DFT results

| Crystal | Space group | System | Method | N(E) within ~0.4 eV of EF [states/eV per atom] |
|---|---|---|---|---|
| PPdSc | P31m | - | DFT-PBEsol | 0.279 |
| AlCr8Zr3 | P3m1 | - | mBEEF | 0.989 |
| pyrochlore Ir2Lu2O7 | - | P-on-O substitution (next to 4 Lu), 1 in 28 | vdW-DF | 0.449 |
| AuBiSn | P3m1 | Al-on-Sn substitution, 1 in 9 | DFT-r2SCAN | 0.481 |